| Formula | Space group | Case | Method | Remark | Result |
|---|---|---|---|---|---|
| AgBiPCl | - | isolated sheet, +2% equibiaxial in-plane strain | MACE-MPA-0 (machine-learned potential) | - | energy relative to the unstrained cell 2.631 meV/atom; mean in-plane stress, positive in tension 0.605 N/m |
| Ge3SiO8 | R-3 | ε_biax = +2.4% in the (0001) plane, all other strains zero | PBEsol | - | energy relative to the unstrained cell 18.01 meV/atom; mean in-plane stress, positive in tension 14.16 GPa |
| 4H-germanium | P63/mmc | biaxial ε∥ = -4.5%, (0001) plane | PBEsol | - | energy relative to the unstrained cell 52.17 meV/atom; mean in-plane stress, positive in tension -8.703 GPa |
| MnFe2Ni9 | P-3m1 | +1.5% strain along [1-100], no Poisson relaxation | MEAM (force field) | - | energy relative to the unstrained cell 2.294 meV/atom; uniaxial stress, positive in tension 4.267 GPa |
| Sr2HfSnO6 | I4/m | -2% uniaxial strain parallel to [110] | SevenNet-l3i5 (machine-learned potential) | - | energy relative to the unstrained cell 4.094 meV/atom; uniaxial stress, positive in tension -4.805 GPa |
| InSc2AlN4 | P-4m2 | biaxial ε∥ = +1.5%, (001) plane | LDA | - | energy relative to the unstrained cell 1.625 meV/atom; mean in-plane stress, positive in tension 1.265 GPa |
| BiAlO3 | R3m | -0.75% uniaxial strain along [11-20] | PET-OMat-S (machine-learned potential) | - | energy relative to the unstrained cell 0.066 meV/atom; uniaxial stress, positive in tension -0.058 GPa |
| Ni7Si4 | P-6m2 | biaxial ε∥ = +0.5%, (0001) plane | MACE-MPA-0 (machine-learned potential) | - | energy relative to the unstrained cell 0.788 meV/atom; mean in-plane stress, positive in tension 2.167 GPa |
| delafossite copper indium oxide | - | biaxial ε∥ = +1%, (10-10) plane | PBE+D3(BJ) | - | energy relative to the unstrained cell 1.943 meV/atom; mean in-plane stress, positive in tension 2.556 GPa |
| SnSi4C5 | R3m | +1.6% uniaxial strain along [0001], other dimensions held | MACE-MPA-0 (machine-learned potential) | - | energy relative to the unstrained cell 3.901 meV/atom; uniaxial stress, positive in tension 6.601 GPa |
| ilmenite cadmium titanate | R-3 | biaxial ε∥ = -2%, (0001) plane | LDA | - | energy relative to the unstrained cell 10.49 meV/atom; mean in-plane stress, positive in tension -7.401 GPa |
| α-Ga2O3 | R-3c | -1.2% uniaxial strain along [0001] | PBE | - | energy relative to the unstrained cell 1.316 meV/atom; uniaxial stress, positive in tension -3.224 GPa |
| Cd4HgTe5 | R3m | ε_biax = +1.6% in the (0001) plane, all other strains zero | PBEsol | - | energy relative to the unstrained cell 4.593 meV/atom; mean in-plane stress, positive in tension 1.435 GPa |
| TiMoS2Se2 | P3m1 | +1.5% biaxial strain in the (0001) plane | rVV10 | - | energy relative to the unstrained cell 5.486 meV/atom; mean in-plane stress, positive in tension 2.752 GPa |
| B2 MnZn | Pm-3m | ε_biax = -3.6% in the (001) plane, all other strains zero | PBE | doubtful | energy relative to the unstrained cell 25.03 meV/atom |
| wurtzite InAs | P63mc | +0.75% shear strain between [1-100] and [11-20] | LDA | - | energy relative to the unstrained cell 0.099 meV/atom; shear stress 0.181 GPa |